Computed values

With r²SCAN, we obtain for an O atom (of a hydroxyl; neighbours Ga at 1.96 Å (which has 5 O), Zn at 2.12 Å (4 O), In at 2.40 Å (5 O); H at 0.996 Å; 1.0 Å from the defect) at interstitial H (charge +1; as a hydroxyl; nearest metals Ga at 2.5 Å, Zn at 2.6 Å, Zn at 2.7 Å, In at 2.7 Å and Zn at 3.1 Å) in amorphous InGaZnO4 (remark: such values missed their lab check; a learned potential made the glass; the sign means little, as η is near 1) a ¹⁷O quadrupolar coupling constant C_Q of 4.73 MHz and an EFG asymmetry parameter η of 0.93.